First-principles data

4H-SiC sample with 10^20.7 aluminum impurity atoms per cubic centimeter, grown at an anion share of 1 and a temperature of 2200 °C by VASP (PBEsol with hybrid band edges) → log10 of the free hole concentration p in cm⁻³ 18.47, log₁₀ of the concentration of compensating charges in cm⁻³ 19.11, dopant supersaturation 0.278 eV
lonsdaleite-structure carbon 10 microns thick with 5 × 10¹⁶ dopants per cm³ by VASP (PBE) → breakdown voltage 777 V, electric field for an electron ionisation coefficient of 10⁴ cm⁻¹ 7.47 MV/cm, drift velocity of electrons at the breakdown electric field 1.44 10⁷ cm/s, hole ionization threshold 6.47 eV
ScZrNi2Pb2 (R3m, No. 160) by r2SCAN → atomic volume 20.0 A^3/atom
NiAs-type scandium monotelluride, (10-12) face by r2SCAN+rVV10 → surface energy γ 0.89 J/m2
CdTe, doped with 10^17.3 cm⁻³ As, grown at 600 °C with anion share 0.1 by VASP (PBEsol with hybrid band edges) (remark: in holes, at the solubility limit) → log10 of the doping limit per cubic centimeter 16.99
Ti2Sb (I4/mmm, No. 139) by r2SCAN → atomic volume 18.9 A^3/atom
LuSc4N5 (R-3m, No. 166), (10-17) face by r2SCAN (remark: may be polar) → surface energy γ 2.07 J/m2
Ca7Ni11In2 (P-3m1) by PBE → net spin moment 0.00 Bohr magnetons per atom
CdTe, doped with 10^18 cm⁻³ As, grown at 900 °C with anion share 0.25 by our DFT code (r2SCAN) → log10 of the free hole concentration p in cm⁻³ 17.90, log₁₀ of the concentration of compensating charges in cm⁻³ 14.98, dopant supersaturation -0.861 eV
ZrNiSiAs (P4/nmm) by r2SCAN → formation energy -0.75 eV per atom
demicheleite-(I) (bismuth sulfoiodide), (100) face by r2SCAN+rVV10 → surface energy γ 0.24 J/m2
ThMgSb (I4/mmm, No. 139) by PBE → atomic volume 27.0 A^3/atom
KCu2Au4 (P4/mmm, No. 123) by PBE → formation energy -0.09 eV per atom
BiScGeTe4 (R3m, No. 160) by r2SCAN+rVV10 → net spin moment 0.00 Bohr magnetons per atom
RaNi12B6 (R-3m, No. 166), (01-12) face, no spin by r2SCAN → surface energy γ 1.90 J/m2
MnTh2N3 (Immm, No. 71) by r2SCAN → mass density 10.76 g/cm3, energy above the convex hull of competing phases -15 meV/atom, cohesion energy 6.48 eV per atom, Fermi-level density of states 0.25 per eV per atom [observed: density = 10.796 g/cm³ (from lattice constants)]
Ge, doped with 10^19.63 cm⁻³ Ga, grown at 900 °C by HSE (25% exact exchange in Si, 33% in Ge) defect energies with mass action → log10 of the free hole concentration p in cm⁻³ 19.63, dopant supersaturation -0.704 eV
Rb3LaF6 (P2_1/c, No. 14) by r2SCAN → mass density 3.80 g/cm3, energy above the convex hull of competing phases 44 meV/atom, cohesion energy 4.65 eV per atom
NC–Si(O)–NH–Si–CCH dimers at +1% strain by r2SCAN ΔSCF with a full core hole → Si 2p CLS (right atom) 1.02 eV
LaBN2 (R-3c, No. 167) by HSE06 → computed direct band gap 3.09 eV
SmVB4 (Pbam, No. 55) by HSE06 (remark: 4f levels left out) → computed Eg 0.00 eV
CaSb2 (calcium diantimonide) (P2_1/m, No. 11) by PBE → mass density 5.45 g/cm3, energy above the convex hull of competing phases -2 meV/atom, cohesion energy 3.05 eV per atom, Fermi-level density of states 0.29 per eV per atom
LaCuC (C2/m, No. 12) by r2SCAN+rVV10 → formation energy -0.23 eV per atom
Si: the Si(001) surface with 1 B and 2 Ga added, structure cbd3f9 by our DFT code (PBEsol) → energy change from the start -0.23 eV
Th3Cu4Sn4 (Immm, No. 71), (110) face by r2SCAN (remark: on (110), nearest to Th) → r²SCAN co-adsorption energy of adjacent NH3 fragments -1.09 eV
Ba3Rh7B6 (F222), (101) surface by r2SCAN → surface energy γ 1.24 J/m2
GaSe with Zn impurities at 10^17.5 cm⁻³, grown at 700 °C under conditions corresponding to 1 on a scale from anion-poor (0) to anion-rich (1) by our DFT code (r2SCAN) → log10 of the free hole concentration p in cm⁻³ 16.94, acceptor level measured from the valence-band edge 0.149 eV, log₁₀ solid solubility (cm⁻³) 17.73, dopant supersaturation -0.0812 eV
Ir4Cd2B3 (Pmm2, No. 25) by r2SCAN+rVV10 → energy above the convex hull of competing phases 19 meV/atom, Fermi-level density of states 0.23 per eV per atom
CsLiH2 (Cmce, No. 64), ion: H, by: vacancy by the learned potential PET-MAD (on structures that it relaxed and DFT didn't) → MLIP energy barrier for hydrogen migration via the vacancy mechanism 0.31 eV, 3D percolation barrier for hydrogen vacancy hopping, computed with a machine-learning force field (MLFF) 0.95 eV
NiThN2 (Cmcm, No. 63) by r2SCAN → mass density 9.71 g/cm3, energy above the convex hull of competing phases 52 meV/atom, cohesion energy 6.08 eV per atom, Fermi-level density of states 0.35 per eV per atom
HfO2: polar orthorhombic HfO2 with 1 Si, 1 Y and 1 H added, and 2 Hf removed, structure 10c5c9 by our DFT code (PBEsol) → energy change from the start 0.67 eV
Cd2ZnCl6 (P-31m, No. 162) by r2SCAN+D4 → net spin moment 0.00 Bohr magnetons per atom